Relaxed structures from a DFT study of these cases:
- the reaction Ga* + 3 HCl(g) + 2 THF(g) → Ga vacancy holding 3 H + GaCl3(THF)2(g) at a top Ga atom (originally bonded to 3 O) on bare β-Ga2O3(010)
- the etch reaction 1/2 Ga2O3(s) + 3 HCl(g) + 2 THF(g) → GaCl3(THF)2(g) + 1.5 H2O(g) of bulk Ga2O3 (C2/m)
- a top Ga atom (originally bonded to 3 O) carrying 3 Cl and 1 THF (the surface has 3 H on its O atoms) on bare β-Ga2O3(010)

They can include metastable forms and reference structures, such as a clean host or a free molecule. Learned potentials proposed many of the starting structures, and made any amorphous part.

A molecule (C8Cl3GaH16O2), relaxed in r2SCAN+rVV10:
30
C8Cl3GaH16O2
Ga 0.437 0.306 0.659
Cl -0.579 -0.625 -1.051
Cl 1.568 2.13 0.374
Cl 0.265 -0.637 2.6
O 2.199 -0.892 0.265
C 2.058 -2.336 0.308
C 2.334 -2.843 -1.115
C 2.788 -1.592 -1.892
C 3.142 -0.608 -0.794
H 1.056 -2.55 0.67
H 2.786 -2.712 1.031
H 3.11 -3.608 -1.1
H 1.44 -3.277 -1.559
H 3.634 -1.789 -2.55
H 1.967 -1.198 -2.488
H 4.148 -0.779 -0.395
H 3.029 0.441 -1.055
O -1.322 1.464 1.035
C -2.501 0.788 1.565
C -3.666 1.647 1.12
C -3.192 2.133 -0.248
C -1.726 2.422 0.008
H -2.544 -0.214 1.129
H -2.37 0.712 2.641
H -3.803 2.49 1.801
H -4.596 1.081 1.079
H -3.726 3.013 -0.606
H -3.292 1.337 -0.988
H -1.088 2.275 -0.861
H -1.557 3.419 0.418
